reaction Cu(acac)2* → Cu(acac)* + acac* on Al-terminated θ-CuAl<sub>2</sub>(001) precovered with 3.8 CH<sub>3</sub> per nm², 1.83 nm² cell, acac: acetylacetonate by r2SCAN+rVV10//rev-vdW-DF2 (remark: the same calculation in rev-vdW-DF2 missed its lab check on clean surfaces' barriers; the surface itself rearranges; an adsorbed state may be short-lived; it may split as it lands; the search may have missed a lower arrangement of the layer) → activation barrier from the adsorbed reactant 0.48 eV
amorphous In-Ga oxide (In:Ga = 1:5), Ga atom (bonded to 5 O; 3.66 Å from the defect) at interstitial H (charge -1; as H on metal; nearest metals Ga at 1.5 Å, Ga at 3.0 Å, Ga at 3.0 Å, Ga at 3.2 Å and Ga at 3.3 Å) by r²SCAN (remark: not checked against measurements; a learned potential made the glass; usually not the lowest form at this charge; without the cell's charged background, about 0.2 eV higher per unit of positive charge; with the core hole its sign may differ) → initial-state Ga 1s binding-energy shift (relative to its element's mean in the defect-free film) 0.05 eV, initial-state Ga 1s binding-energy shift (relative to the same atom without the defect) -0.11 eV
α-Al2O3 (space group R-3c), Ca on Al's site next to Cl on O's site, charge 0 by r²SCAN (remark: such values missed their lab check) → initial-state O 1s binding-energy shift from the perfect crystal (mean over 2 atoms 2.2 Å from the defect's centre) -0.72 eV, initial-state O 1s binding-energy shift from the perfect crystal (mean over 2 atoms 2.3 Å from the defect's centre) -0.57 eV, initial-state O 1s binding-energy shift from the perfect crystal (one atom 2.7 Å from the defect's centre) 0.06 eV, initial-state O 1s binding-energy shift from the perfect crystal (one atom 3.1 Å from the defect's centre) -0.88 eV, initial-state O 1s binding-energy shift from the perfect crystal (mean over 2 atoms 3.4 Å from the defect's centre) 0.03 eV, initial-state O 1s binding-energy shift from the perfect crystal (mean over 2 atoms 3.7 Å from the defect's centre) 0.11 eV
hydroxyl-covered monoclinic HfO<sub>2</sub>(-111) with OH densities of 2.3 nm⁻² (terminal) and 2.3 nm⁻² (bridging), Ti atom (in C6H15O3Ti; bonded to 3 O, and to 2 O of the surface) of the adsorbed product of the step O-Ti(OiPr)3* + H2O → O-Ti(OH)(OiPr)2* + iPrOH (earlier: Ti(OiPr)4 binds at O-H and loses OiPr as iPrOH), coverage 0.76 per nm² by HSE06 ΔSCF on r2SCAN+rVV10 geometries (remark: not checked against measurements; the product may have lower forms; less sure for a transition metal in a compound) → core-level Ti 2p3/2 binding-energy shift (relative to Ti bonded to 4 O in gaseous Ti(OiPr)4) 0.22 eV
Si–Si bond breaking by HF attack on SiF<sub>3</sub>-SiH(SiH<sub>3</sub>)<sub>2</sub> in water (cluster model for Si), 3 further explicit waters, etchant at 1 mol/L, an alternative to the lowest path found, associative path by LC-ωPBE-D3(BJ)/SMD//B3LYP-D4 (remark: this method missed its lab check) → Gibbs energy barrier at 25 °C (largest rise from the reactants or any minimum reached first) 108.0 kJ/mol
hydrolysis of the Si–C bond of Si(CH<sub>3</sub>)(OH)<sub>2</sub>-CH<sub>3</sub> (a low-k organosilicate cluster model) in aqueous solution, 3 further explicit waters, in pure water, dissociative path by DLPNO-CCSD(T)/CBS//B3LYP-D4 plus ωB97M-V/SMD solvation (remark: this method missed its lab check; no saddle was found, so a constrained structure stands in for it) → Gibbs energy of the second transition state relative to the separated reactants (Si-O forms, 25 °C) 119.2 kJ/mol
the reaction TiCl4* → TiCl3* + Cl* on Al-terminated Al3Ti(110) precovered with 17.1 H per nm², 1.4 nm² cell by RPBE//rev-vdW-DF2 (remark: an adsorbed state may be short-lived; the search may have missed a lower arrangement of the layer) → activation barrier from the adsorbed reactant 0.22 eV
clean NiAl(110), ordered monolayer of the amine C10H6F17N (R-NH2 → RNH2*, R = 1H,1H,2H,2H-perfluorodecyl), 2.47 molecules per nm², 2 per cell by optB88-vdW on rev-vdW-DF2 geometries (remark: not checked against measurements) → reaction energy per molecule (from the uncoated surface and the gas, negative if favourable) -2.07 eV
wurtzite gallium(III) nitride (space group P6<sub>3</sub>mc, #186), P-for-N substitution adjacent to the N self-interstitial, charge 0, spin 1/2, about Cs symmetry, nucleus: N with 4 Ga at 1.91 to 1.96 Å, 3.03 Å from the atom with the most spin, mean of 2 alike by r2SCAN on HSE06 geometries → quadrupole coupling eQVzz/h of ¹⁴N -1.10 MHz, net spin on the atom (in its Voronoi cell) 0.028 electrons
Si<sub>0.5</sub>Ge<sub>0.5</sub>(100)-(2×1) slab whose dimer atoms each carry one H, reaction Si-H* + Sn(NMe2)4 → Si-Sn(NMe2)3* + HNMe2 (ligand exchange on a hydrogen-ended surface), 1.22 nm² cell by RPBE//r2SCAN+rVV10 (remark: not checked against measurements; includes a rearrangement after desorption; one random arrangement of the alloy) → desorption energy of the gaseous product -1.10 eV
initially bare GaAs(110), after adsorbing 5.9 Br per nm², removal of one surface atom as GaBr3(g), 1.35 nm² cell by RPBE//r2SCAN+rVV10 (remark: not checked against measurements; a rebuilt layer, which a real surface needn't reach; an upper bound) → removal energy (at the easiest site found, with any ligands taken from the surface) 2.39 eV
α-cristobalite SiO<sub>2</sub>(101) with a single-silanol density of 4.9 nm⁻², band of the antisymmetric C-H stretch of CH3 bonded to N (the higher in wavenumber of 2 such; 5 modes per cell) at the reacting site after the step O-H* + Mo(NMe2)4 → O-Mo(NMe2)3* + HNMe2, 1.6 nm² cell by r2SCAN+rVV10 (remark: such values missed their lab check in r2SCAN+rVV10; the product may have lower forms) → harmonic wavenumber of the band's lowest mode 3088 cm-1, harmonic wavenumber of the band's highest mode 3117 cm-1
bare MgO(100), one impact of a neutral 25 eV H atom, incident along the normal, on a line that passes 1.09 Å from O at the top and 1.11 Å from Mg at the top, slab at 0 K, depths below the host's highest atom, negative above it by r2SCAN molecular dynamics (remark: one trajectory, not a mean) → kinetic energy of the slab (at 34.1 fs) 1.71 eV, kinetic energy of the slab (at 76 fs) 2.62 eV
interstitial O near the interface of amorphous Al2O3 on monolayer MoS2, 5.5 Å into the amorphous Al2O3 from interface 1, bonded to 2 Al + 1 O at charge +1, bonded to 3 Al at charge -2, Fermi level at the VBM of monolayer MoS2, against O2 molecules by r2SCAN+rVV10 (remark: one site in one model; not converged with the cell's size; its depth differs with its charge; not checked against measurements) → formation energy (charge -2) 1.55 eV
transition state in the aqueous cleavage of the Ti-N bond of Ti(NH2)3-NHTi(NH2)3 (a cluster model of a nitrogen-rich nitride of Ti) by OH⁻, 3 further explicit waters, etchant at 1 mol/L, hydrolysis; at this point: Ti-N breaks by B3LYP-D4/C-PCM → magnitude of the imaginary frequency 124 cm-1
BBr3 + (CH3)2NNH2 → BBr2NHN(CH3)2 + HBr (gas-phase protonolysis) by ωB97X-D3(BJ) → activation entropy at 298 K and 1 bar (from separated reactants, singlet path) -174.4 J/(mol K), zero-point contribution to the activation enthalpy (from separated reactants, singlet path) -3.0 kJ/mol
reaction SiH3Cl* → SiH3* + Cl* on Si-terminated MnP-type RhSi(011) (axes b < a < c) precovered with 4.4 PF3 per nm², 1.58 nm² cell by optB88-vdW//rev-vdW-DF2 (remark: the same calculation in rev-vdW-DF2 missed its lab check on clean surfaces' barriers; an adsorbed state may be short-lived) → activation barrier from the adsorbed reactant 1.41 eV
amorphous mixed oxide of indium, gallium and zinc in the atomic proportions 2:1:3, In atom (bonded to 6 O; 3.72 Å from the defect) at interstitial H (charge -1; as a hydroxyl; nearest metals Zn at 2.5 Å, Zn at 2.6 Å, Zn at 2.6 Å, Ga at 2.7 Å and In at 2.7 Å) by r²SCAN (remark: such values missed their lab check, which had only other elements; a learned potential made the glass; it may ionize in a larger cell; metals trap two of the electrons, and in HSE06 such forms are almost never as stable as charge +1) → quadrupole coupling C_Q of ¹¹⁵In -208 MHz, field-gradient asymmetry η 0.88
Bi diffusion along the coincidence interface of Rh(111) with O-terminated α-quartz SiO2(0001), matched at 13:4 surface cells, rotated by 13.9°, SiO2 strained by -1.5% and -1.5% by RPBE (remark: the same calculation in r2SCAN missed its lab check; an idealized interface; metastable, as the host can rebuild around the defect; the defect probably lies lower away from the interface; may depend on the cell's width) → migration barrier of the Bi interstitial or interstitialcy (along [-101]) 2.30 eV, migration barrier of the Bi interstitial or interstitialcy (along [1-21]) 2.30 eV
HfO<sub>2</sub> on (110)-oriented GaAs, As atom (bonded to 3 Ga at 2.42 to 2.46 Å; 0.0 Å from the defect's centre; 0.7 Å into the GaAs from the interface) at an As dangling bond (backed by three Ga) (charge -1; 0.7 Å into the GaAs from the interface) in a stack by HSE06 (remark: one small model of the interface) → intrinsic-atomic-orbital (IAO) charge of As (ground state) -0.27 e
reaction Rh(Me-amd)(CO)2* → Rh(CO)2* + Me-amd* on Rh(111) precovered with 7.6 CO per nm², 1.57 nm² cell, Me-amd: N,N'-dimethylacetamidinate by rev-vdW-DF2 (remark: this method missed its lab check on clean surfaces' barriers; it binds differently on the clean surface) → energy of the transition state less that on the clean surface, both relative to the gas 1.08 eV
molybdenum monocarbide (MoC) (space group P-6m2, #187), vacancy-mediated migration of Pd, on Mo's site, paired with a vacancy of Mo by RPBE on r2SCAN geometries (remark: not checked against measurements) → solute-vacancy binding energy (positive if they attract) 0.76 eV
amorphous mixed oxide of indium, gallium and zinc in the atomic proportions 1:4:1, Ga atom (bonded to 4 O; 2.63 Å from the defect) at interstitial H (charge -1; as H on metal; nearest metals Ga at 1.7 Å, Zn at 1.9 Å, Ga at 2.5 Å, Ga at 2.6 Å and Ga at 3.2 Å) by HSE06 on r2SCAN geometries (remark: such values missed their lab check; a learned potential made the glass; usually not the lowest form at this charge) → quadrupole coupling C_Q of ⁷¹Ga 13.6 MHz
SiHCl<sub>3</sub> on the Si-terminated (10-12) surface of NbSi<sub>2</sub> precovered with 9.1 Cl/nm², 1.53 nm² cell by RPBE//rev-vdW-DF2 (remark: the same calculation in rev-vdW-DF2 missed its lab check on clean surfaces; the surface itself rearranges; the layer rearranges into a lower form than its reference; an adsorbed state may be short-lived; the layer has a lower arrangement that the search missed; the search may have missed a lower arrangement of the layer; may include a further rebuilding of the surface) → adsorption energy (negative if bound) 0.26 eV, change in adsorption energy from the clean surface (positive if weaker) 0.05 eV